DFT results

Calculations on gaseous Ge(Me-amd)2 (name: bis(N,N'-dimethylacetamidinato)germanium) with ωB97M-V//ωB97X-D3(BJ) (remark: the ion is at best metastable) yield an RMS radius of the excess-electron orbital in the rearranged anion of 2.1 Å.